DFT results

| compound | symmetry | method | volume [Å³ per atom] |
|---|---|---|---|
| Nb2Si3As | P4mm | r2SCAN | 16 |